First-principles data

VP2 (P6/mmm) | GGA-PBEsol | DOS near EF (about ±0.2 eV) 0.837 states/eV per atom | average Fermi velocity 4.733 10⁵ m/s
Mg2AgInSe4 (I-42m), -0.75% biaxial strain in the (100) plane | r²SCAN | c-axis length 11.68 Å | mass density 4.509 g/cm^3 | mean nearest-neighbour (NN) spacing 2.587 Å | shortest bond length from Ag to its first coordination sphere 2.662 Å | maximum first-shell bond length around silver 2.662 Å | strain along the (100) plane normal 1.040 %
ZrNb3C4 (Pm-3m) | WC | DOS near EF (about ±0.2 eV) 0.337 states/eV per atom
CaZrO3 (R-3c) | GGA-PBEsol | min. optical phonon freq. at Γ (imag. as negative) -139.0 cm^-1 | average electronic part of the relative permittivity 4.646 | zero-frequency electronic refractive index (directional average) 2.155 | refractive index difference ne − no -0.042; vs experiment: CaZrO3 (orthorhombic perovskite, Pnma): refractive index = 2.05 (at 589 nm, least principal value)
RuPb2 (I4/mcm), at 3 GPa | r²SCAN | min. optical phonon freq. at Γ (imag. as negative) 53.00 cm^-1
VCuAl2 (P4/mmm), using the VPtAl2 cell parameters | DFT-LDA | calculated VBM–CBM gap 0.00 eV
RbLiH2I4 (I222) | GGA-PBEsol | atomic volume 33.0 A^3/atom
Cd3Mg3S2Se4 (P-3m1) | r²SCAN | electron effective mass 0.30 m_0
ordered W0.25Mo0.75S2 (P-6m2), strained +2.25% in shear between [1-100] and [0001] | rVV10 | strain energy 0.402 meV atom⁻¹ | shear stress 0.302 GPa
Ba2HfZrAu4Ga4 (Imm2) | r²SCAN | DOS near EF (about ±0.4 eV) 0.386 states/eV per atom | max. Γ phonon freq. (computed cell) 214.4 cm^-1 | mixing energy relative to BaHfAu2Ga2 and BaZrAu2Ga2 in the P-6m2 structure 0.015 meV atom⁻¹
In2AlGaSbAs3 (Cm) | HSEsol+SOC | electron effective mass 0.05 m_0
HfZrZnIn (I4/mmm) | OFR2 | DOS near EF (about ±0.4 eV) 0.771 states/eV per atom